{"compound": "Y3Pt4Ge6", "space_group": "P21/m", "method": "r²SCAN", "minimum platinum–germanium bond distance d_min [angstrom]": 2.40, "minimum yttrium–germanium bond distance d_min [angstrom]": 3.02}
{"compound": "K1 O5 Ru1 Sr2", "space_group": "Immm", "method": "r²SCAN", "formation energy per atom [eV per atom]": -2.19}
{"compound": "K2SrMgCl6", "space_group": "P21/c", "method": "r2SCAN+SOC", "SOC-induced valence-band spin splitting [meV]": 0.00, "VB spin-splitting coefficient α [eV Å]": 0.00, "conduction band spin-splitting energy [meV]": 0.00, "conduction band spin splitting parameter αc [eV Å]": 0.00}
{"compound": "Co1 O6 Rh1 Te1", "space_group": "P-31c", "method": "r2SCAN+U", "Drude plasma frequency [eV]": 1.27, "r.m.s. Fermi speed [×10⁵ m/s]": 1.17, "ρλ [×10⁻¹⁶ Ω m²]": 40.5, "lowest free-carrier plasma energy [eV]": 0.82, "largest principal plasma frequency [eV]": 1.44, "figure of merit ρλ along the optimal transport axis [×10⁻¹⁶ Ω m²]": 33.9}
{"compound": "Cs1 Rb1 Te3 Zr1", "space_group": "C2/c", "method": "r2SCAN+rVV10", "calculated minimum direct band gap with spin-orbit coupling [eV]": 1.29}
{"compound": "NiSn(PO4)2", "space_group": "P21/m", "method": "HSE06", "calculated smallest valence-to-conduction band separation at the same k-point [eV]": 4.62, "calculated fundamental gap including spin–orbit effects [eV]": 4.57}
{"compound": "Ca1 Cu3 Ga2", "space_group": "P6/mmm", "method": "r²SCAN", "average volume of calcium atoms by Bader partitioning [Å^3]": 13.6, "average volume of copper atoms by Bader partitioning [Å^3]": 16.4, "average volume of gallium atoms by Bader partitioning [Å^3]": 16.4}
{"compound": "Mn3FeCl8", "space_group": "C2/m", "method": "HSE06", "calculated bandgap energy [eV]": 3.63}
{"compound": "Al1 Bi1 S1", "space_group": "C2/m", "method": "r2SCAN+rVV10", "occupied S 3p band centre relative to EF [eV]": -4.18}
{"compound": "C4 N6 Pb1", "space_group": "Pnma", "method": "r2SCAN+SOC", "SOC-induced valence-band spin splitting [meV]": 0.00, "VB spin-splitting coefficient α [eV Å]": 0.00, "conduction band spin-splitting energy [meV]": 0.00, "conduction band spin splitting parameter αc [eV Å]": 0.00}
{"compound": "Ge2 P1 Se3 Y6", "space_group": "C2/m", "method": "r²SCAN", "interband imaginary permittivity ε″ at 3 eV": 7.8, "interband imaginary permittivity ε″ at 5 eV": 7.5}
{"compound": "P2 Pd3 Rb2", "space_group": "C2", "method": "r2SCAN+rVV10", "worst-axis resistivity scaling figure of merit ρ0 × λ [×10⁻¹⁶ Ω m²]": 482}
{"compound": "Hf3 Si4 Ti1", "space_group": "Pm", "method": "r²SCAN", "second-order elastic constant C46 [GPa]": -2.1}
{"compound": "C₁₄H₈Cl₂N₄O₂", "space_group": "C2/m", "method": "r2SCAN+rVV10", "energy above the convex hull [meV per atom]": 343, "E_coh [eV per atom]": 5.22, "D_calc [g/cm³]": 1.65}
{"compound": "Mn5Fe4O12", "space_group": "P-1", "method": "r2SCAN+U", "electron eff. mass (19° off the (100) normal) [m0]": 2.4, "electron m* at 13° relative to [1−10] [m0]": 17, "effective electron mass at 6° to the c direction [m0]": 36}
{"compound": "Ce1 Rb2 Sc2 Se6", "space_group": "C2/m", "method": "r2SCAN+rVV10 shifted to the HSE06 gap", "calculated excess of the optical onset over the energy gap [eV]": 0.40, "direct-transition absorption onset at α = 10 × 10⁴ cm⁻¹ [eV]": 2.53, "direct optical absorption coefficient α at λ = 589 nm [per μm]": 0.12, "ideal solar cell efficiency η (thickness L = 0.5 μm, direct absorption) [%]": 14.0}